ScPtSb (scandium platinum antimonide) (space group F-43m), fixed ScNiSb cell by r2SCANh -> theoretical band-gap energy 1.33 eV
Pb3Sn2ZnS6 (space group P4mm) by LAK -> theoretical band-gap energy 0.69 eV